Simulation summary

Q: What does r²SCAN+rVV10 shifted to the HSE06 gap give for Tl3La2TmS6 (space group C2/m)?
A: The index of refraction along a at a wavelength of 589 nm is 2.71, the real part of the refractive index for E ∥ b at 589 nm is 2.71 and the refractive index n for 589 nm light polarised normal to (001) is 2.76.

Q: What does r²SCAN shifted to the HSE06 gap give for TlRaIO6 (space group P312)?
A: The ordinary-ray index of refraction at a wavelength of 589 nm is 1.94 and the c-axis refractive index at 589 nm is 1.86.

Task: estimate the r²SCAN shifted to the HSE06 gap result for K3Cu2PdF9 (space group P4/mmm, tetragonal).
Answer: ordinary-ray index of refraction at a wavelength of 589 nm 1.72 and c-axis refractive index at 589 nm 1.76

Task: estimate the r²SCAN+rVV10 shifted to the HSE06 gap result for C13H8ClF2NO (space group P-1, triclinic).
Answer: refractive index at 589 nm for light polarized at 35° to b 1.54, refractive index at 589 nm for light polarized at 34° to a 1.99 and 589 nm refractive index for polarization 5° off the c-axis 2.04

Task: estimate the r²SCAN+rVV10 shifted to the HSE06 gap result for Ag2InGaTe2Se2 (space group C2, monoclinic).
Answer: real part of the refractive index for E ∥ b at 589 nm 3.19, 589 nm refractive index for polarization 20° off the c-axis 3.25 and refractive index at 589 nm for light polarized at 64° to a 3.26

Task: estimate the r²SCAN shifted to the HSE06 gap result for TbYO2(O2) (space group Cm, monoclinic).
Answer: real part of the refractive index for E ∥ b at 589 nm 1.90, 589 nm refractive index for polarization 40° off the c-axis 1.90 and refractive index at 589 nm for light polarized at 32° to a 2.05

Task: estimate the r²SCAN+rVV10 shifted to the HSE06 gap result for YZnInTe3 (space group P21/m, monoclinic).
Answer: 589 nm refractive index for polarization 27° off the c-axis 3.58, real part of the refractive index for E ∥ b at 589 nm 3.65 and refractive index at 589 nm for light polarized at 43° to a 3.66

Q: What does r²SCAN+rVV10 shifted to the HSE06 gap give for TlHgBr3 (space group P21/m)?
A: The c-axis refractive index at 589 nm is 2.16, the real part of the refractive index for E ∥ b at 589 nm is 2.27 and the n(589 nm) for E ⊥ bc is 2.39.

Q: What does r²SCAN+rVV10 shifted to the HSE06 gap give for BaCa3Se4 (space group P63/mmc, hexagonal)?
A: The ordinary-ray index of refraction at a wavelength of 589 nm is 2.35 and the c-axis refractive index at 589 nm is 2.41.

Q: What does r²SCAN+U shifted to the HSE06 gap give for nickelpicromerite (K2Ni(SO4)2·6H2O)?
A: The n (λ = 589 nm, E nearly ⊥ bc) is 1.51, the real part of the refractive index for E ∥ b at 589 nm is 1.52 and the 589 nm refractive index for polarization 3° off the c-axis is 1.53.
Experiment gives it a refractive index of 1.484 (monoclinic, at 589 nm, least principal value).

Q: What does r²SCAN+rVV10 shifted to the HSE06 gap give for Rb3TbHo2Se6 (space group C2/m, monoclinic)?
A: The refractive index n for 589 nm light polarised normal to (001) is 2.31, the real part of the refractive index for E ∥ b at 589 nm is 2.45 and the index of refraction along a at a wavelength of 589 nm is 2.45.

Q: What does r²SCAN shifted to the HSE06 gap give for NaErSi2O6 (space group C2/c, monoclinic)?
A: The 589 nm refractive index for polarization 13° off the c-axis is 1.64, the real part of the refractive index for E ∥ b at 589 nm is 1.66 and the refractive index at 589 nm for light polarized at 30° to a is 1.66.

Task: estimate the r²SCAN+U shifted to the HSE06 gap result for MgCr3O9 (space group Cc, monoclinic).
Answer: 589 nm refractive index for polarization 62° off the c-axis 2.22, real part of the refractive index for E ∥ b at 589 nm 2.42 and refractive index at 589 nm for light polarized at 25° to a 2.50

Task: estimate the r²SCAN+rVV10 shifted to the HSE06 gap result for C12H9Br3N2Zn (space group P-1, triclinic).
Answer: refractive index at 589 nm for light polarized at 18° to a 1.70, refractive index at 589 nm for light polarized at 32° to b 1.98 and 589 nm refractive index for polarization 41° off the c-axis 2.52

Task: estimate the r²SCAN shifted to the HSE06 gap result for CaNiIO6 (space group P312).
Answer: ordinary-ray index of refraction at a wavelength of 589 nm 2.29 and c-axis refractive index at 589 nm 1.94

Q: What does r²SCAN shifted to the HSE06 gap give for Y2Ag3ScS6 (space group C2/m, monoclinic)?
A: The real part of the refractive index for E ∥ b at 589 nm is 2.57, the 589 nm refractive index for polarization 16° off the c-axis is 2.60 and the refractive index at 589 nm for light polarized at 31° to a is 2.75.